Compound; System; Theory; Remark; Result
unsupported MgO(110) film (NaCl structure, Fm-3m, 10 cation layers); 2×2 lateral supercell (A = 50 Å²), top and bottom surfaces each carrying 7 H2O; one-shot HSE06 on r2SCAN+rVV10 orbitals and geometries; "not checked against measurements; some molecules are loosely bound and turn easily; sensitive to the arrangement of H"; change in ionization potential relative to the bare film (from the bulk VBM, averaged over both surfaces) 1.31 eV
Sc at the hcp Ru Σ7 (21-30)[0001] symmetric tilt GB; A = 0.61 nm² per solute; r2SCAN meta-GGA; this method missed its lab check; segregation energy at the most stable site, relative to a substitutional site in bulk Ru (negative = favorable segregation) -2.06 eV
gas-phase dissociative ionization e⁻ + Mo(NtBu)2 → Mo(NtBu) + NtBu⁺ (rearranged) + 2 e⁻; -; B2GP-PLYP-D3(BJ)//ωB97X-D3(BJ); "not checked against measurements; a ground state's spin is unsure; spin-contaminated"; thermochemical onset at 0 K 11.12 eV
4H-silicon carbide; Nb at the C position, substitutional 2a site bonded to 4 Si, mean bond length at the site 1.89 Å, atoms exchanged with the pure elemental phases; r2SCAN with HSE06 band edges; "not converged with the cell's size; not checked against measurements"; "formation energy with the Fermi level at midgap 8.14 eV; stable charge state q at midgap EF 1 e"
antiparallel PtSe2 bilayer undergoing an interlayer translation from the AbC AcB to the AbC BaC registry; P = 2 GPa along the layer normal, ABC notation starting at the bottom, uppercase for anion sites; rev-vdW-DF2; "not checked against measurements; sensitive to the choice of valence shells"; "sliding activation barrier Ea 50.60 meV per unit cell; E_barrier/A for interlayer sliding 4.238 meV Å⁻²; max. interlayer shear stress 991 MPa"
bare Cu(111) surface; reaction benzotriazole → C6H4N3* + H* (by C-H scission), 0.88 nm² surface unit cell, gas-phase pressure of 10 Pa; transition-state theory on r2SCAN+rVV10; "this method missed its lab check on sticking probabilities; with estimated vibrations"; "log10 of the attempt frequency for reaction from the adsorbed state in s⁻¹ at 250 °C 13.1; log k (base 10, k in s⁻¹) for the surface reaction from the adsorbed state at 250 °C 3.9"
clean Si(001)-2×1 at an in-plane strain of −3.0%; reaction SiH2Cl2(g) → SiHCl2* + H* (dissociative adsorption) at the two atoms of one dimer (bare Si and bare Si), 2.22 nm² supercell; transition-state theory on HSE06-D3(BJ)//r2SCAN+rVV10; r2SCAN+rVV10 missed its lab check on barriers; "log10 of the reaction rate per free site in s⁻¹ from the gas at 1 Torr and 400 °C 3.3; log10 of the reaction rate per free site in s⁻¹ from the gas at 1 Torr and 600 °C 2.9; log10 of the reaction rate per free site in s⁻¹ from the gas at 1 Torr and 800 °C 2.7; log10 of the reaction rate per free site in s⁻¹ from the gas at 1 Torr and 1000 °C 2.5; log10 of the rate constant in s⁻¹ from the adsorbed state at 400 °C 9.6; log10 of the rate constant in s⁻¹ from the adsorbed state at 600 °C 10.1"
gaseous cyclo[CHCHCHCHCHCHCHCH]; 10 Pa in 100 Pa N2; unimolecular rate theory on CCSD(T)//PBE0-D3(BJ); "the same calculation in ωB97M-V missed its lab check on main-group rates; faster routes may be missing"; "log10 of the upper limit to the total single-step unimolecular decomposition rate in s⁻¹ at 100 °C -39.8; log10 of the upper limit to the total single-step unimolecular decomposition rate in s⁻¹ at 200 °C -27.7; log10 of the upper limit to the total single-step unimolecular decomposition rate in s⁻¹ at 300 °C -19.8; log10 of the upper limit to the total single-step unimolecular decomposition rate in s⁻¹ at 400 °C -14.2"
pristine W(110); "surface W atom (bonded to 10 W, and to F of the adsorbate; level with the adsorbate-free surface's top heavy atom; one of 4 alike) beside the adsorbed product of the step WF6 → WF5* + F*, adsorbed at a surface density of 0.88 × 10¹⁴ per cm²"; r2SCAN ΔSCF on r2SCAN+rVV10 geometries; "its lab check passed, but had no case like this; the product may have lower forms"; "W 4f7/2 XPS peak position on a Fermi-referenced binding-energy scale calibrated with one measured line 31.42 eV; W 4f7/2 core-level shift with respect to the substrate line 0.03 eV; W 4f7/2 core-level shift excluding final-state screening, relative to the same line of the substrate 0.21 eV; screening component of the substrate-referenced tungsten 4f7/2 binding-energy shift -0.18 eV"
hydrogen interstitial near the interface of nitrided SiO2 on polar 4H-SiC surfaces; 1.0 Å into the amorphous SiO2 from interface 2, the C face, (000-1), of 4H-SiC against nitrided SiO2, bonded to 1 O at charge +1, bonded to 1 O at charge -1; HSE06 hybrid DFT; "one site in one model; the H stays a proton, with its electrons on the stack's own atoms"; "spin-only total magnetic moment of the supercell, charge state -1 0.00 μ_B; nearest-neighbor distance of the H atom, to O, charge state -1 1.031 Å; IAO charge of the H atom, charge state -1 0.35 e"
amorphous In-Ga-Zn oxide (In:Ga:Zn = 2:3:1); "O atom (bonded to 1 In, 1 Ga and 2 Zn; 2.89 Å from the defect) at interstitial H (charge -1; as H on metal; nearest metals Zn at 1.6 Å, Ga at 1.9 Å, Zn at 2.3 Å, Ga at 2.8 Å and Ga at 3.0 Å)"; r2SCAN meta-GGA; "such values missed their lab check; a learned potential made the glass; usually not the lowest form at this charge"; "¹⁷O QCC (C_Q) 3.05 MHz; ηQ 0.85"
isolated system of one neutral manganese atom and one neutral yttrium atom; lowest-lying state found, unrestricted orbitals; scalar-relativistic r2SCAN; -; "expectation value of S² at a separation of 0.25 Å 2.01; expectation value of S² at a separation of 0.3 Å 6.01; expectation value of S² at a separation of 0.35 Å 6.01; expectation value of S² at a separation of 0.4 Å 6.01; expectation value of S² at a separation of 0.45 Å 1.01; expectation value of S² at a separation of 0.5 Å 2.01"
amorphous SiO2 with 4.1 OH per nm²; reaction O-H* + SiH2(NHtBu)2 → O-SiH2(NHtBu)* + tBuNH2 (first ligand exchange), 1.45 nm² cell; r2SCAN+rVV10; one patch of a glass that a learned potential made; "zero-point energy correction to the activation energy from the adsorbed state 0.05 eV; zero-point vibrational contribution to the energy of the activated complex, relative to the separated reactants 0.08 eV; change in the pre-reaction adsorption energy on including ZPE 0.02 eV; zero-point energy correction to the reaction energy from the separated reactants to the separated products 0.05 eV"
gaseous MoO2(NMe2)⁻; singlet, anion of: (dimethylamido)dioxomolybdenum; ωB97X-D3(BJ); -; "Hirshfeld charge on Mo 0.35 e; Hirshfeld charge on each O atom -0.53 e; dimethylamido ligand charge (Hirshfeld) -0.29 e"
aqueous Si(GeH3)2(OH)-GeH3 + OH⁻ reaction (Si–Ge cleavage, SiGe cluster model); 3 additional explicit H₂O, etchant at 1 mol L⁻¹, associative reaction path; PBE0-D3(BJ)/SMD//B3LYP-D4; "this method missed its lab check; the change with temperature is unreliable; ωB97M-V's barriers for Ge and SiGe are far above those from measured etch rates"; log10(k_Eyring/s⁻¹) per bond at 80 °C with 1 mol/L etchant 2.9
a-In–Ga–Zn–O with cation ratio In:Ga:Zn = 1:3:6; "O vacancy (charge +1; the missing O was bonded to 1 Ga and 3 Zn; nearest metals Zn at 1.7 Å, Zn at 1.9 Å, Zn at 2.2 Å, Zn at 2.9 Å and Ga at 2.9 Å)"; HSE06 hybrid DFT; "not checked against measurements; a learned potential made the glass"; energy relative to the average of the two neighboring charge states (positive if this form is never stable) 0.93 eV
butanal adsorbed on bare monoclinic WO3(001); associative (non-dissociative) adsorption at 0.92 nm⁻²; HSE06-D3//r2SCAN+rVV10; -; binding energy to the surface (negative if bound) -1.21 eV
the reaction cyclo[CCHCHCHCHCH]* → CHCHCHCHCHC* on Si-terminated C49-TiSi2(021) (axes a < c < b); -; rev-vdW-DF2; this method missed its lab check; forward activation barrier from the adsorbed reactant 1.13 eV
OH-containing amorphous SiO2 (OH/Si molar ratio 1/6, cell composition Si36O75H6); one N2 molecule, in one cell's bottleneck window, ringed by 7 silicon and 7 oxygen atoms, centered 2.06 Å from the nearest atom of the unperturbed matrix, closest approach 2.26 Å between nitrogen and hydrogen; r2SCAN on r2SCAN+rVV10 geometries; "not checked against measurements; the glass is a bond-switching model"; "ETS − E_gas for permeation (TS: highest point of the easiest path through the glass, gas: free-gas reference state) 1.71 eV; migration energy Em (deepest site to the peak of the lowest-barrier path across the glass) 1.79 eV"
gaseous Ta(SiH3)F4; name: tetrafluoro(silyl)tantalum; PBE0-D3(BJ)//ωB97X-D3(BJ); not checked against measurements; "ionisation energy (vertical) 10.53 eV; adiabatic ionization potential with rearrangement of the cation 8.50 eV; electron affinity at the fixed neutral geometry 0.85 eV; adiabatic electron affinity (EA_a) 1.45 eV; vertical electron detachment energy of the anion 2.16 eV"
anatase-phase TiO2 in which 1 Be and 1 W replace Ti atoms in a cell of 8 formula units; stress-free P1 structure, lowest-energy arrangement identified, parent anatase axes, a ≤ b; DFT-LDA; "the same calculation in r2SCAN+rVV10 missed its lab check; the cell is polar, so this may be a frozen ferroelectric's response"; "soft phonon frequency for polarization along a 224 cm^-1; soft-mode frequency ωs in the b direction 230 cm^-1; polar soft-mode frequency ωSM along c 391 cm^-1; fractional soft-mode contribution to ε_ion along a 0.13; proportion of the ionic dielectric response along b arising from the soft phonon 0.12; proportion of the ionic dielectric response along c arising from the soft phonon 0.30"
Ir(CO) on Ir(111) with 5.8 preadsorbed CO per nm²; supercell area of 1.03 nm²; rev-vdW-DF2; this method missed its lab check on clean surfaces; "formation energy relative to Ir(s), CH4(g), H2O(g) and H2(g) 2.53 eV; ΔΔE_ads vs. clean surface (positive = weaker binding) 0.23 eV"
Ru(CH3C(O)CC(CH3)O)(acac)(CO)2 adsorbed on Al-terminated RuAl(100); acac: acetylacetonate; RPBE//rev-vdW-DF2; "the same calculation in rev-vdW-DF2 missed its lab check; a bond is so stretched that an adsorbate may be little more than its pieces"; formation energy relative to Ru(s), CH4(g), H2O(g) and H2(g) 13.88 eV
180° domain wall parallel to (11-20) in AlN (wurtzite, P6_3mc); armchair IDB, -4% biaxial strain in the c-plane; r2SCAN+rVV10; not checked against measurements; "σDW 360.1 mJ/m²; barrier to domain-wall propagation by one step, whole wall moving together 461.1 mJ/m²; electric field that suppresses the barrier to collective motion of the entire domain wall at 0 K 38 MV/cm; ΔP across the domain wall 310.0 μC/cm2"